Q: What does r2SCAN meta-GGA give for IrWO6 (P21/c) (at 600 K)?
A: The frequency below which phonons contribute 50% of κ$_{L}$ in 100 nm grains is 97 cm⁻¹ and the frequency below which phonons contribute 90% of κ$_{L}$ in 100 nm grains is 246 cm⁻¹.

Q: What does r2SCAN meta-GGA give for Cu$_{2}$ZnSiSe$_{3}$S (Cm) (at 300 kelvin)?
A: The frequency below which phonons contribute 50% of κ$_{L}$ in 100 nm grains is 46 cm⁻¹ and the frequency below which phonons contribute 90% of κ$_{L}$ in 100 nm grains is 89 cm⁻¹.

Task: estimate the r2SCAN meta-GGA result for BaBiO(BO$_{3}$) (Pnma) (at 300 kelvin).
Answer: frequency below which phonons contribute 50% of κ$_{L}$ in 100 nm grains 49 cm⁻¹ and frequency below which phonons contribute 90% of κ$_{L}$ in 100 nm grains 199 cm⁻¹

Task: estimate the r2SCAN meta-GGA result for AuGaS$_{2}$ (R$\bar{3}$m) (at 600 kelvin).
Answer: frequency below which phonons contribute 50% of κ$_{L}$ in 100 nm grains 68 cm⁻¹ and frequency below which phonons contribute 90% of κ$_{L}$ in 100 nm grains 199 cm⁻¹

Task: estimate the r2SCAN meta-GGA result for Ca$_{2}$SF$_{2}$ (P$\bar{3}$m1) (at 600 kelvin).
Answer: frequency below which phonons contribute 50% of κ$_{L}$ in 100 nm grains 116 cm⁻¹ and frequency below which phonons contribute 90% of κ$_{L}$ in 100 nm grains 234 cm⁻¹

Q: What does r2SCAN meta-GGA give for BiMg2InO6 (R3) (at 600 K)?
A: The frequency below which phonons contribute 50% of κ$_{L}$ in 100 nm grains is 77 cm⁻¹ and the frequency below which phonons contribute 90% of κ$_{L}$ in 100 nm grains is 142 cm⁻¹.

Q: What does r2SCAN meta-GGA give for monoclinic calcium gallate (at 600 kelvin)?
A: The frequency below which phonons contribute 50% of κ$_{L}$ in 100 nm grains is 45 cm⁻¹ and the frequency below which phonons contribute 90% of κ$_{L}$ in 100 nm grains is 242 cm⁻¹.

Task: estimate the r2SCAN meta-GGA result for MgIn$_{2}$GeN$_{4}$ (I$\bar{4}$2m) (at 600 kelvin).
Answer: frequency below which phonons contribute 50% of κ$_{L}$ in 100 nm grains 97 cm⁻¹ and frequency below which phonons contribute 90% of κ$_{L}$ in 100 nm grains 196 cm⁻¹

Q: What does r2SCAN meta-GGA give for AgAuTeS3 (P21/m) (at 300 K)?
A: The frequency below which phonons contribute 50% of κ$_{L}$ in 100 nm grains is 31 cm⁻¹ and the frequency below which phonons contribute 90% of κ$_{L}$ in 100 nm grains is 92 cm⁻¹.

Q: What does r2SCAN+U give for Ni$_{2}$PdF$_{8}$ (C2/m) (at 600 kelvin)?
A: The frequency below which phonons contribute 50% of κ$_{L}$ in 100 nm grains is 62 cm⁻¹ and the frequency below which phonons contribute 90% of κ$_{L}$ in 100 nm grains is 175 cm⁻¹.

Task: estimate the r2SCAN meta-GGA result for ordered Mg$_{0.5}$Zn$_{0.5}$SiO$_{3}$ (C2/c) (at 600 kelvin).
Answer: frequency below which phonons contribute 50% of κ$_{L}$ in 100 nm grains 97 cm⁻¹ and frequency below which phonons contribute 90% of κ$_{L}$ in 100 nm grains 568 cm⁻¹

Q: What does r2SCAN meta-GGA give for LaAuO$_{3}$ (Pbcm) (at 600 kelvin)?
A: The frequency below which phonons contribute 50% of κ$_{L}$ in 100 nm grains is 62 cm⁻¹ and the frequency below which phonons contribute 90% of κ$_{L}$ in 100 nm grains is 153 cm⁻¹.

Q: What does r2SCAN+U give for Mn2VO5 (C2/c) (at 300 K)?
A: The frequency below which phonons contribute 50% of κ$_{L}$ in 100 nm grains is 103 cm⁻¹ and the frequency below which phonons contribute 90% of κ$_{L}$ in 100 nm grains is 327 cm⁻¹.

Q: What does r2SCAN meta-GGA give for copper niobate (C2) (at 300 kelvin)?
A: The frequency below which phonons contribute 50% of κ$_{L}$ in 100 nm grains is 73 cm⁻¹ and the frequency below which phonons contribute 90% of κ$_{L}$ in 100 nm grains is 248 cm⁻¹.

Q: What does r2SCAN meta-GGA give for Tb$_{3}$FeAlS$_{7}$ (P6$_{3}$) (at 300 kelvin)?
A: The frequency below which phonons contribute 50% of κ$_{L}$ in 100 nm grains is 41 cm⁻¹ and the frequency below which phonons contribute 90% of κ$_{L}$ in 100 nm grains is 176 cm⁻¹.

Task: estimate the r2SCAN meta-GGA result for ordered Cd$_{0.5}$Zn$_{0.5}$SiAs$_{2}$ (I$\bar{4}$) (at 600 kelvin).
Answer: frequency below which phonons contribute 50% of κ$_{L}$ in 100 nm grains 53 cm⁻¹ and frequency below which phonons contribute 90% of κ$_{L}$ in 100 nm grains 143 cm⁻¹

Task: estimate the r2SCAN meta-GGA result for Ba$_{2}$SrSeO$_{6}$ (Fm$\bar{3}$m) (at 300 kelvin).
Answer: frequency below which phonons contribute 50% of κ$_{L}$ in 100 nm grains 99 cm⁻¹ and frequency below which phonons contribute 90% of κ$_{L}$ in 100 nm grains 305 cm⁻¹

Q: What does r2SCAN meta-GGA give for Y$_{3}$Cu$_{3}$Sb$_{4}$ (I$\bar{4}$3d) (at 600 kelvin)?
A: The frequency below which phonons contribute 50% of κ$_{L}$ in 100 nm grains is 54 cm⁻¹ and the frequency below which phonons contribute 90% of κ$_{L}$ in 100 nm grains is 138 cm⁻¹.

Q: What does r2SCAN+rVV10 give for PuBr3-type dysprosium chloride (at 300 kelvin)?
A: The frequency below which phonons contribute 50% of κ$_{L}$ in 100 nm grains is 55 cm⁻¹ and the frequency below which phonons contribute 90% of κ$_{L}$ in 100 nm grains is 145 cm⁻¹.

Task: estimate the r2SCAN meta-GGA result for Rb$_{2}$SnO$_{2}$ (P2$_{1}$2$_{1}$2$_{1}$) (at 300 kelvin).
Answer: frequency below which phonons contribute 50% of κ$_{L}$ in 100 nm grains 32 cm⁻¹ and frequency below which phonons contribute 90% of κ$_{L}$ in 100 nm grains 286 cm⁻¹

Q: What does r2SCAN meta-GGA give for lanthanum fluorosulfide (P6$_{3}$/mmc) (at 300 kelvin)?
A: The frequency below which phonons contribute 50% of κ$_{L}$ in 100 nm grains is 96 cm⁻¹ and the frequency below which phonons contribute 90% of κ$_{L}$ in 100 nm grains is 180 cm⁻¹.

Task: estimate the r2SCAN meta-GGA result for lithium closo-decaborate (P6$_{4}$22) (at 300 kelvin).
Answer: frequency below which phonons contribute 50% of κ$_{L}$ in 100 nm grains 53 cm⁻¹ and frequency below which phonons contribute 90% of κ$_{L}$ in 100 nm grains 91 cm⁻¹

Q: What does r2SCAN+rVV10 give for MgGaAlSe$_{4}$ (I$\bar{4}$) (at 600 kelvin)?
A: The frequency below which phonons contribute 50% of κ$_{L}$ in 100 nm grains is 49 cm⁻¹ and the frequency below which phonons contribute 90% of κ$_{L}$ in 100 nm grains is 103 cm⁻¹.

Q: What does r2SCAN+U give for Y$_{3}$Fe$_{2}$Al$_{3}$O$_{12}$ garnet (at 600 kelvin)?
A: The frequency below which phonons contribute 50% of κ$_{L}$ in 100 nm grains is 66 cm⁻¹ and the frequency below which phonons contribute 90% of κ$_{L}$ in 100 nm grains is 229 cm⁻¹.